| compound | symmetry | case | experimental value | method | remark | E_vac − E_CBM [eV] |
|---|---|---|---|---|---|---|
| (001) tetragonal MgTa₂O₆ surface | P4₂/mnm, no. 136 | t_film = 9.2 Å | - | DFT (PBE) | - | 5.10 |
| (112̄0) rhombohedral perovskite LaGaO₃ surface | - | t_film = 8.3 Å | - | revPBE+D3(BJ) | - | 3.05 |
| monoclinic Hf₂ZrS₂Se₄ | Cm, no. 8 | nanosheet, layer count 1 | - | PBE+D3(BJ) | - | 5.03 |
| (111) cubic Cs₂PtI₆ surface | Fm3̄m, no. 225 | t_film = 6.5 Å | - | r2SCAN meta-GGA | - | 4.47 |
| (100) monoclinic Sc₃In₂N₅ surface | C2/m, no. 12 | t_film = 14.0 Å | - | DFT-LDA | - | 3.56 |
| PbBr2 | Cmce | sheet, 3 layers | - | DFT-LDA | - | 4.68 |
| orthorhombic AlGa₂N₃ | Fmm2, no. 42 | nanosheet, 3 ML | - | rVV10 | - | 3.84 |
| (112̄0) wurtzite GaP surface | - | t_film = 7.7 Å | GaP (zincblende, F-43m): electron affinity 3.65 eV (300 K) | MS2 | - | 3.77 |
| (001) monoclinic RbSO₂F surface | P2₁/m, no. 11 | t_film = 20.4 Å | - | PBE0@PBE | - | 1.30 |
| In₃Al₂GaS₃Se₃ | - | nanosheet | - | DFT-LDA | doubtful | 3.78 |
| (112̄0) rhombohedral GaN surface | R3̄m, no. 166 | t_film = 6.3 Å | GaN (P63mc): electron affinity 4.1 eV (n-type) | DFT-LDA | - | 3.96 |
| (100) orthorhombic Ga₂Al₃P₂As₃ surface | Imm2, no. 44 | t_film = 8.0 Å | - | PBEsol+D3(BJ) | - | 4.22 |
| (100) tetragonal SnSi₂Ge₃ surface | I4̄m2, no. 119 | H-terminated 4.1 Å slab | - | DFT (PBE) | - | 3.33 |
| (110) monoclinic Ga₂O₃ surface | - | t_film = 9.0 Å | Ga2O3 (C2/m): electron affinity 4 eV (approximate) | DFT (PBE) | - | 4.99 |
| (100) tetragonal Ga₂PAs surface | P4̄m2, no. 115 | t_film = 17.7 Å | - | DFT-LDA | - | 4.42 |
| BiSbTe3 | - | neutral Bi-on-Sb antisite in a sheet, 20-atom cell | - | DFT (PBE) | - | 4.40 |